PBEsol run on calcium tin oxide (CaSnO2) (space group Pmmn) (remark: without LO-TO splitting) finished: ω_max(Γ) = 682 cm^-1
r2SCAN run on Rh2Ni intermetallic (space group Immm) (remark: without LO-TO splitting) finished: ω_max(Γ) = 228 cm^-1
optB88-vdW run on Sn2S2SeTe (space group P3m1) finished: volume = 27 A^3/atom
PET-OMAD-S (machine-learned potential) run on beryllium cadmium tin phosphide (BeCdSn2P4) (space group I-4) finished: Voigt–Reuss–Hill shear modulus = 33.65 GPa, Young's modulus (Voigt–Reuss–Hill average) = 86.78 GPa, elastic constant C11 = 97.15 GPa, elastic constant C12 = 53.58 GPa, elastic constant C13 = 53.73 GPa, elastic constant C33 = 102.6 GPa
rVV10 run on Ti2SiAsTe2 (space group P-4m2) finished: elastic constant C33 = 48.24 GPa, elastic constant C44 = 16.07 GPa, Poisson's ratio from the Hill-averaged bulk and shear moduli = 0.244
HSE06 run on rubidium chromium sulfide (RbCrS2) (space group R3m), (10-10) biaxial strain, ε∥ = +2%, ε⊥ = 0 finished: net magnetic moment μ = 0.8 Bohr magnetons per atom
r2SCAN run on rubidium lithium cadmium oxide (RbLiCdO2) (space group C2/m), +2% (001) biaxial strain finished: theoretical Eg^dir = 1.714 eV
HISS run on WCu2Ni intermetallic (space group I4/mmm) finished: theoretical energy gap = 0.0 eV
r2SCAN run on Al2Ga3N4P (space group Imm2) finished: crystallographic density Dx = 4.642 g/cm^3, ⟨dNN⟩ = 1.956 Å, a = 3.280 Å, unit-cell parameter b = 16.65 Å, lattice parameter c = 4.588 Å, mean interatomic distance between aluminum and its 2 nearest neighbouring atoms = 1.899 Å
HSE06 run on Rh3ZnGa2 intermetallic (space group P4/mmm) finished: frequency of the lowest Γ-point optical mode (negative values denote imaginary frequencies) = 96.32 cm^-1
EAM (force field) run on L10 FePt finished: frequency of the lowest Γ-point optical mode (negative values denote imaginary frequencies) = 161.0 cm^-1
LDA run on VWCr2 (space group Fm-3m) finished: formation enthalpy = -0.1 eV per atom
PBEsol run on YNi3ZnAl intermetallic (space group P2/m) finished: DOS within ~0.2 eV of EF = 0.687 states/eV per atom, Voigt–Reuss–Hill shear modulus = 64.92 GPa, Young's modulus (Voigt–Reuss–Hill average) = 168.1 GPa, Drude plasma energy ħω_p averaged over directions = 4.739 eV, ρ × λ (directional average) = 10.82 10⁻¹⁶ Ω m², Poisson's ratio from the Hill-averaged bulk and shear moduli = 0.294
HSE06 run on In3Al2P4Sb (space group Imm2) finished: volume = 25 A^3/atom
HSE06 run on Pd2AuSn intermetallic (space group Fm-3m) finished: volume = 17 A^3/atom
r2SCAN run on strontium calcium lead sulfide (Sr3Ca3PbS8) (space group R-3m) (remark: doubtful) finished: average electronic part of the relative permittivity = 5.169, n∞ (orientational average) = 2.273
PBEsol run on Li2GeSe3 (space group Imm2) (remark: doubtful) finished: average electronic part of the relative permittivity = 6.316, n∞ (orientational average) = 2.513
r2SCAN run on vanadium molybdenum silicide (V3Mo3Si2) (space group R32) finished: volume = 14 A^3/atom
PBEsol run on HfSc3In4 (space group I4/mmm) finished: DOS within ~0.2 eV of EF = 0.973 states/eV per atom, Voigt–Reuss–Hill shear modulus = 42.05 GPa, Young's modulus (Voigt–Reuss–Hill average) = 107.9 GPa, elastic constant C11 = 116.6 GPa, elastic constant C12 = 58.76 GPa, elastic constant C13 = 70.17 GPa
HISS run on PtPd3 intermetallic (space group Cmmm) finished: theoretical energy gap = 0.0 eV
PBEsol run on VW3 intermetallic (space group P4/mmm) finished: frequency of the lowest Γ-point optical mode (negative values denote imaginary frequencies) = 154.3 cm^-1, phonon-induced electrical resistivity parallel to the basal plane at 300 K = 4.158 micro-ohm cm, e-ph resistivity at 300 K (I ∥ c) = 4.138 micro-ohm cm, electron-phonon coupling strength λ = 0.173, electronic MFP λe (T = 300 K) = 24.91 nm
HSE06 run on copper tin telluride (Cu2SnTe3) (space group Imm2), +1% (010) biaxial strain (remark: doubtful) finished: theoretical energy gap = 0.3 eV
r2SCAN run on Mg4GeSe5 (space group I4/m) finished: bulk modulus = 65 GPa
r2SCAN+D3(BJ) run on ScSb2Se2S2Br (space group C2/m), uniaxially strained by -2% along [010] finished: frequency of the lowest Γ-point optical mode (negative values denote imaginary frequencies) = 40.21 cm^-1